Calculated properties

a-In–Ga–Zn–O with cation ratio In:Ga:Zn = 1:2:1, In atom (with a share of the trapped electrons; neighbours O at 2.20, 2.31, 2.38 and 2.39 Å; nearest metal Zn at 2.74 Å; 3.99 Å from the defect) at interstitial H (charge -1; as a hydroxyl; nearest metals Zn at 2.5 Å, Ga at 2.5 Å, Ga at 2.6 Å, Zn at 2.9 Å and Ga at 3.1 Å)
functional: DFT (r2SCAN)
remark: a learned potential made the glass; it may ionize in a larger cell; metals trap two of the electrons, and in HSE06 such forms are almost never as stable as charge +1; includes a lasting rearrangement of the glass
gain of s electrons in the atom's sphere (relative to the same atom without the defect): 0.22

the reaction SiCl3F* → SiCl3* + F* on Ni/Si-terminated NiSi(010) (axes b < a < c)
functional: harmonic transition-state theory on r2SCAN+rVV10//rev-vdW-DF2
remark: the same calculation in rev-vdW-DF2 missed its lab check on barriers; only an estimate, as no saddle converged
log10 of the forward rate constant in s⁻¹ (200 °C): 8.2
log10 of the forward rate constant in s⁻¹ (300 °C): 8.8
log10 of the forward rate constant in s⁻¹ (400 °C): 9.3
log10 of the backward rate constant in s⁻¹ (300 °C, per site at unit coverages): -1.7
log10 of the reaction probability per collision from the gas (300 °C): -3.8

aqueous oxidation of the Ge-H bond of GeH2(GeH3)-H (a cluster model of germanium) by peracetic acid with HF, 3 more explicit waters, c(etchant) = 1 mol/L, etchant preassembled, oxidation in one step
functional: ωB97M-V/SMD//B3LYP-D4
remark: this method missed its lab check
Gibbs energy of the reactant complex relative to the separated reactants (25 °C): 25.0 kJ/mol
Gibbs energy of the product complex relative to the separated reactants (25 °C): -360.8 kJ/mol

a 4-atom Sb cluster on bare β-Si3N4(0001), lowest form found, unreacted with the surface
functional: rev-vdW-DF2
remark: the same calculation in r2SCAN+rVV10 missed its lab check; the surface is metastable, as it has a lower form
binding energy per atom against isolated adatoms (positive if bound): 0.92 eV
binding energy per atom against free atoms (positive if bound): 4.05 eV
energy to split into adsorbed clusters of 2 and 2 atoms: 0.73 eV

3C-silicon carbide in F-43m, cubic, defect pair of C on the Si site and the Si vacancy, 3C host, defect with charge -1 and Cs point-group symmetry
functional: PBEsol at r2SCAN's lattice
bond length C-C (the shortest at the defect): 1.562 Å

zinc-blende indium phosphide, defect pair of a N dopant on a P site and an O dopant on a P site, charge 0, spin 1/2, about Cs symmetry, nucleus: In with 1 N at 2.25 Å and 2 P at 2.63 Å, with the most spin
functional: r2SCAN on HSE06 geometries
remark: the isotropic part lacks core polarization; in a test radical the isotropic part was over 25% off the all-electron value
isotropic ¹¹⁵In hyperfine coupling a: 3353 MHz
axial ¹¹⁵In hyperfine coupling b (A∥ = a + 2b): 82.3 MHz

H solute at the Al Σ5(310)[001] STGB (fcc), interstitial occupancy, solute areal density of 3.96×10¹⁴ cm⁻²
functional: PBEsol + Landauer transport
remark: the same calculation in r2SCAN missed its lab check on pure metals' clean boundaries; the solute changed the boundary's structure; may not be converged
specific resistance added to the clean boundary's: 0.060 fΩ m²
specific resistance: 0.378 fΩ m²
mean electron reflection probability: 36.4 %
Landauer conductance per area: 0.9635 ×10¹⁵ S/m²

molybdenite (molybdenum disulfide) in P63/mmc, hexagonal, defect pair of a Re dopant on a Mo site and H at an interstitial site, 2H polytype, at the measured lattice, charge 0, atom: Re with 6 S at 2.33 to 2.87 Å, part of the defect
functional: PBEsol ΔSCF on r2SCAN geometries
remark: such values missed their lab check, which had only other elements; the frozen core may make Re's shifts too large
core-level Re 4f binding-energy shift (relative to Re on Mo's site at charge +1): -1.28 eV

reaction Si2H6* + Cl* → SiH3SiH2* + HCl* on Ru(0001) precovered with 5.9 Cl per nm², periodic surface cell of 1.02 square nanometres
functional: harmonic transition-state theory on optB88-vdW//rev-vdW-DF2
remark: the same calculation in rev-vdW-DF2 missed its lab check on clean surfaces' barriers; an adsorbate has partly split; it may split as it lands; the barrier may be too high, as the path starts above the reactants' lowest state; a lower path, on which other bonds change too, may exist; the barrier may be too low, as DFT didn't follow the whole path
log10 of the forward rate constant in s⁻¹ (200 °C, per site at unit coverages): -6.6
log10 of the forward rate constant in s⁻¹ (300 °C, per site at unit coverages): -3.2
log10 of the forward rate constant in s⁻¹ (400 °C, per site at unit coverages): -0.8

transition state of the gas-phase protolysis Ni(EtCp)2 + HCOOH → Ni(EtCp)(HCOO) + EtCpH, triplet path; EtCpH: 1-ethylcyclopentadiene
functional: ωB97X-D3(BJ)
magnitude of the imaginary frequency: 1484 cm-1
total Hirshfeld charge on the first reactant's atoms: 0.10 e
net spin population on the first reactant's atoms: 1.94

F_O in amorphous In-Ga-Zn-O (In:Ga:Zn = 2:1:3), O site originally coordinated by two Zn at 1.94 and 1.97 Å and two In at 2.12 and 2.27 Å
functional: DD-PBE0
remark: a learned potential made the glass; not checked against measurements; one site in one model
Fermi level, counted upwards from the conduction band minimum, at which the ion takes two electrons and parts into a neutral O vacancy and a distant ion (charge +1): 0.20 eV

orthorhombic ZrSi2 (zirconium disilicide) in Cmcm, orthorhombic, defect pair of H at an interstitial site and the Zr vacancy
functional: DFT (r2SCAN)
relaxation volume (216-site supercell): -3.8 Å³
distance from the defect atom to the nearest Si atom: 1.61 Å
distance from the H defect atom to the center of the vacant site: 1.82 Å
Bader charge of the H defect atom: -0.62 e

indium gallium oxide (amorphous, 2 In per 1 Ga), Ga atom (neighbours O at 1.82, 1.86, 1.86 and 1.90 Å; nearest metal Ga at 2.90 Å; 3.57 Å from the defect) at interstitial H (charge +1; as a hydroxyl; nearest metals In at 2.5 Å, Ga at 2.6 Å, In at 2.6 Å, Ga at 2.8 Å and In at 2.8 Å)
functional: DFT (r2SCAN)
remark: not checked against measurements; a learned potential made the glass; without the cell's charged background, about 0.2 eV higher per unit of positive charge; with the core hole its sign may differ
initial-state Ga 1s binding-energy shift (relative to its element's mean in the defect-free film): 0.20 eV
initial-state Ga 1s binding-energy shift (relative to the same atom without the defect): 0.30 eV

InP (F-43m) with Sn on 3.12% of the P sites (6.1×10²⁰ cm⁻³), periodic array of neutral dopants, at the undoped r2SCAN+rVV10 lattice, no spin-orbit coupling
functional: TASK on r2SCAN geometries
remark: not checked against measurements; its carriers are neither clearly free nor bound
shift of the conduction band edge on doping (aligned at the host's cores): 0.055 eV
spectral weight kept by the conduction band edge: 93 %
share of the conduction band edge on Sn: 0.5 %
spin splitting of the conduction band edge (minority minus majority): 0.011 eV

SiH3Cl* on TaSi2(10-12) (Si-terminated) with 15.7 F per nm² pre-adsorbed, periodic surface cell of 1.53 square nanometres
functional: RPBE//rev-vdW-DF2
remark: the same calculation in rev-vdW-DF2 missed its lab check on clean surfaces; the surface itself rearranges; the layer rearranges into a lower form than its reference; an adsorbed state may be short-lived; it may split as it lands; the layer has a lower arrangement that the search missed; the search may have missed a lower arrangement of the layer; may include a further rebuilding of the surface
adsorption energy (negative if bound): 0.15 eV

α-cristobalite SiO2(101) surface with 4.9 single silanol groups per nm², band of the Si-O stretch of OH bonded to Si (mixed with the bend of OH bonded to Si; motion of the slab's own bonds; the lower in wavenumber of 2 such; 2 modes per cell) at the reacting site after the step O-H* + MoOCl4 → O-MoOCl3* + HCl, slab model with a cell area of 1.6 nm²
functional: rev-vdW-DF2
remark: such values missed their lab check in r2SCAN+rVV10; the product may have lower forms; less sure, as it couples to atoms that were held
harmonic wavenumber (intensity-weighted mean): 863 cm-1

bare GaN(10-10), band of the C-H stretch of CH3 bonded to N (one mode per cell) at the reacting site after the step Hf(NMe2)4 → Hf(NMe2)3* + NMe2*, 1.0 nm² cell
functional: DFT-PBEsol
remark: the product may have lower forms
mean length of the stretching bonds: 1.103 Å

second transition state in the aqueous oxidation of the Si-Si bond of SiH2-SiH2 in the ring SiH2(SiH2)4 (a cluster model of amorphous silicon) by peracetic acid, 3 further explicit waters, etchant at 1 mol/L, multistep oxidation; at this point: Si-O forms, Si-Si breaks, O-O breaks and H transfer
functional: ωB97M-V/SMD//B3LYP-D4
Si-Si Wiberg bond order (bond to the leaving group): 0.78
intrinsic atomic orbital charge on the central Si: 0.50 e
intrinsic atomic orbital charge on the leaving Si: 0.20 e

ZrO2:Al,V (3.12 and 3.12 cat%, respectively) in the monoclinic P21/c phase, fully relaxed, single Zr30AlVO64 SQS
functional: DFT-PBEsol
remark: not checked against measurements
shortest edge of the pseudocubic cell: 5.115 Å
middle edge of the pseudocubic cell: 5.162 Å
longest edge of the pseudocubic cell: 5.315 Å

hydroxylated m-HfO2(-111), OH_t = 2.3 nm⁻² and OH_br = 2.3 nm⁻² (t = terminal, br = bridging), reaction O-GaEt2* + H2O → O-GaEt(OH)* + C2H6 (co-reactant's ligand exchange; following O-H* + GaEt3 → O-GaEt2* + C2H6; the grafted Ga is bonded to one O and one OH of the surface), 1.31 nm² simulation cell
functional: r2SCAN+rVV10
remark: the saddle covers only a later part of the step
zero-point correction to the activation barrier (from the adsorbed state): -0.12 eV
zero-point correction to the transition-state energy (relative to the separated reactants): 0.00 eV

reaction TiCpCl3* → TiCpCl2* + Cl* on Si-terminated C54-TiSi2(111) precovered with 17.6 Ti per nm², periodic surface cell of 1.36 square nanometres
functional: rev-vdW-DF2
remark: this method missed its lab check on clean surfaces' barriers; the program warned about an electronic state; an adsorbed state may be short-lived; it may split as it lands
activation barrier from the adsorbed reactant: 0.10 eV

rutile tin dioxide, C dopant on an O site, charge -1, C2v symmetry, local vibrational mode: the only one, mainly a stretch of Sn-C
functional: HSE06 at r2SCAN's lattice
remark: its lab check passed, but had no case like this
harmonic wavenumber: 907 cm-1

reaction CuCl* + Al* → AlCl* + Cu* on Al/Cu-terminated η2-CuAl(001) (axes b < c < a)
functional: harmonic transition-state theory on rev-vdW-DF2
remark: this method missed its lab check on barriers; the saddle is only one stage's, and another may be higher; DFT didn't follow the whole path
log10 of the forward rate constant in s⁻¹ (200 °C, per site at unit coverages): 5.8
log10 of the forward rate constant in s⁻¹ (300 °C, per site at unit coverages): 7.1
log10 of the forward rate constant in s⁻¹ (400 °C, per site at unit coverages): 7.9
log10 of the backward rate constant in s⁻¹ (300 °C, per site at unit coverages): 9.8

hafnon (hafnium silicate), Sn dopant on a Hf site, charge -1, spin 1/2, about D2d symmetry, nucleus: Hf with 8 O at 2.08 to 2.32 Å, 3.61 Å from the atom with the most spin, mean of 4 alike
functional: hybrid DFT (HSE06)
remark: this charge is never the stable one
net spin on the atom (in its Voronoi cell): 0.002 electrons
net d spin on the atom (in its PAW sphere): 0.002 electrons

w-indium nitride, Mn dopant on an In site
functional: DD-RSH-CAM
remark: an unsure finite-size correction; a less sure level; less sure for a partly filled d or f shell; this method missed its lab check
transition level above valence band (+1/0): 0.41 eV
transition level below conduction band (+1/0): 0.27 eV

indium gallium oxide (amorphous, 1 In per 2 Ga), O atom (bonded to 1 In and 2 Ga; to 1 In and 3 Ga without the defect; 2.28 Å from the defect) at an O vacancy (charge +2; the missing O was bonded to 3 In and 1 Ga; nearest metals Ga at 2.3 Å, In at 2.3 Å, In at 2.4 Å, In at 2.7 Å and Ga at 2.9 Å)
functional: DFT (r2SCAN)
remark: not checked against measurements; a learned potential made the glass; without the cell's charged background, about 0.2 eV higher per unit of positive charge; with the core hole its sign may differ
initial-state O 1s binding-energy shift (relative to its element's mean in the defect-free film): -0.05 eV
initial-state O 1s binding-energy shift (relative to the same atom without the defect): -0.27 eV

amorphous Ga-Zn oxide (Ga:Zn = 1:2), Zn atom (bonded to 3 O and 1 H; to 4 O without the defect; 1.71 Å from the defect) at an O vacancy holding one H (charge +1; as H on metal; the missing O was bonded to 4 Zn; nearest metals Zn at 1.7 Å, Zn at 1.9 Å, Zn at 2.1 Å, Zn at 2.4 Å and Zn at 3.4 Å)
functional: LAK on r2SCAN geometries
remark: such values missed their lab check; a learned potential made the glass
quadrupole coupling C_Q of ⁶⁷Zn: 18.8 MHz

gallium zinc oxide (amorphous, 1 Ga per 5 Zn), O atom (bonded to 2 Ga and 1 Zn; 3.18 Å from the defect) at interstitial H (charge -1; as a hydroxyl; nearest metals Ga at 2.4 Å, Zn at 2.6 Å, Zn at 2.7 Å, Zn at 2.8 Å and Zn at 2.8 Å)
functional: LAK on r2SCAN geometries
remark: such values missed their lab check; a learned potential made the glass; metals trap two of the electrons, and in HSE06 such forms are almost never as stable as charge +1; includes a lasting rearrangement of the glass
quadrupole coupling C_Q of ¹⁷O: 4.18 MHz

rock-salt magnesium oxide, Re dopant on a Mg site, total spin moment of 2 μB in the +1 charge state and 1 μB in the 0 charge state
functional: DFT (r2SCAN)
remark: the carrier changes its orbital on the way; from an extrapolated curve; such barriers missed their lab check, and real ones can be far lower
classical capture barrier from the configuration-coordinate curves (hole capture at charge 0): 1.50 eV

hexagonal lanthanum oxide in P-3m1, trigonal, defect pair of a F dopant on an O site and a Hf dopant on a La site, charge -1, spin 1/2, on the O site with 6 La at a mean 2.73 Å, about C1 symmetry, nucleus: La with 7 O at 2.32 to 2.73 Å, 3.85 Å from the atom with the most spin
functional: r2SCAN on HSE06 geometries
remark: the cell is far too small for this state
net spin on the atom (in its Voronoi cell): 0.005 electrons

an extra Ir atom in amorphous Y2O3, charge +1, mean over cells
functional: DD-PBE0 on r2SCAN geometries
remark: not checked against measurements; a learned potential made the glass; a lower path may be missing
barrier to migrate 10 Å from its lowest site: 4.02 eV

indium gallium oxide (amorphous, 3 In per 1 Ga), O atom (bonded to 4 In; 3.11 Å from the defect) at an O vacancy (charge 0; the missing O was bonded to 4 In; nearest metals In at 1.7 Å, In at 2.2 Å, In at 2.4 Å, In at 2.8 Å and In at 3.3 Å)
functional: LAK on r2SCAN geometries
remark: such values missed their lab check; a learned potential made the glass; it may ionize in a larger cell
quadrupole coupling C_Q of ¹⁷O: 3.50 MHz